Simulation summary

Pt2S2SeTe (space group Pm), As substituting for Te, 25% As / PBE / electronic density of states near the Fermi level (within about 0.4 eV): 0.208 states/eV per atom
titanium nitride, Zr_Ti center, 6.25% Zr doping / PBE / electronic density of states near the Fermi level (within about 0.4 eV): 0.388 states/eV per atom
triclinic Si₆C₅Ge (space group P1, no. 1), Bi_Ge center, 1 in every 4 substituted / PBEsol / electronic density of states near the Fermi level (within about 0.4 eV): 0.081 states/eV per atom
trigonal SnGe₂Si₅ (space group P3m1, no. 156), Sb_Ge center (next to 1 Ge and 3 Si), 1 in every 8 substituted / LDA / electronic density of states near the Fermi level (within about 0.4 eV): 0.169 states/eV per atom
trigonal ZrTi₂N₃ (space group P3̄m1, no. 164), neutral Bᵢ center, 24 atoms/cell / rSCAN / electronic density of states near the Fermi level (within about 0.4 eV): 0.360 states/eV per atom
tetragonal iron telluride, neutral Feᵢ center, 32 atoms/cell / r2SCAN / electronic density of states near the Fermi level (within about 0.4 eV): 0.551 states/eV per atom / spin polarization around the Fermi energy: -1.78 % / total spin magnetic moment of the cell: 45.53 μ_B / largest local spin magnetic moment μ_spin: 2.870 μ_B
trigonal Pd₂In₂Bi (space group P3m1, no. 156), Pb_In center (site 4 of 4), 8.33% Pb doping / PBE / electronic density of states near the Fermi level (within about 0.4 eV): 0.432 states/eV per atom
hexagonal SrPtAs(112̄0) (space group P6₃/mmc, no. 194), t_film = 8.4 Å / RPBE / electronic density of states near the Fermi level (within about 0.4 eV): 0.663 states/eV per atom
cubic ZrCu₂Cd (space group Fm3̄m, no. 225), Pd_Cu center, 1 in every 16 substituted / PBE / electronic density of states near the Fermi level (within about 0.4 eV): 0.442 states/eV per atom
cubic Li₁₅Si₄ (space group I4̄3d, no. 220), neutral Vac_Li center (13-fold site), 38 atoms/cell / PBEsol (remark: doubtful) / electronic density of states near the Fermi level (within about 0.4 eV): 0.300 states/eV per atom
orthorhombic Ni₂SiGe (space group Pmc2₁, no. 26) / PBE / electronic density of states near the Fermi level (within about 0.4 eV): 0.307 states/eV per atom / ΔE_mix vs. Pnma NiGe and Pnma NiSi: 19.65 meV atom⁻¹
tetragonal RuCuAl₂ (space group P4/mmm, no. 123), Si_Al center, 1 in every 16 substituted / r2SCAN / electronic density of states near the Fermi level (within about 0.4 eV): 0.272 states/eV per atom
hexagonal Mg₁₄AgSb (space group P6̄m2, no. 187), neutral Vac_Mg center (next to 2 Ag and 10 Mg), 32 atoms/cell / PBEsol / electronic density of states near the Fermi level (within about 0.4 eV): 0.407 states/eV per atom
CaHgGeSb2 (space group P-6m2) / r2SCAN / electronic density of states near the Fermi level (within about 0.4 eV): 0.499 states/eV per atom
ZrTaSe₄, two-dimensional structure / PBEsol (remark: doubtful) / electronic density of states near the Fermi level (within about 0.4 eV): 0.417 states/eV per atom
orthorhombic GeCu₂O₄ (space group Fddd, no. 70) / PBEsol / electronic density of states near the Fermi level (within about 0.4 eV): 0.508 states/eV per atom
orthorhombic PtPd₃Si₂Ge₂ (space group Cmc2₁, no. 36) / PBE / electronic density of states near the Fermi level (within about 0.4 eV): 0.280 states/eV per atom
ZrNb3C4 (space group R-3m) / LAK / electronic density of states near the Fermi level (within about 0.4 eV): 0.312 states/eV per atom
tetragonal Fe₄PbAs (space group P4mm, no. 99) / PBE / electronic density of states near the Fermi level (within about 0.4 eV): 0.782 states/eV per atom / spin polarization around the Fermi energy: -20.98 % / largest local spin magnetic moment μ_spin: 2.522 μ_B
monoclinic Ni₄Si₃Ge (space group Pm, no. 6) / PBEsol / electronic density of states near the Fermi level (within about 0.4 eV): 0.299 states/eV per atom
bcc iron / PBE / electronic density of states near the Fermi level (within about 0.4 eV): 0.921 states/eV per atom / spin polarization around the Fermi energy: 33.39 % / largest local spin magnetic moment μ_spin: 2.205 μ_B; vs measured: ordered moment 2.2 μB (for Fe, polarized neutron diffraction)
WPt2 (space group Immm), Ta substituting for W, 1 in 9 / r2SCAN / electronic density of states near the Fermi level (within about 0.4 eV): 0.481 states/eV per atom
monoclinic TaNbP₂ (space group Cm, no. 8), Ge_P center (site 3 of 6), 1 in every 18 substituted / r2SCAN / electronic density of states near the Fermi level (within about 0.4 eV): 0.266 states/eV per atom
Hf₂CSn MAX phase (space group P6₃/mmc, no. 194), B_C center, 1 in every 8 substituted / r2SCAN+rVV10 / electronic density of states near the Fermi level (within about 0.4 eV): 0.329 states/eV per atom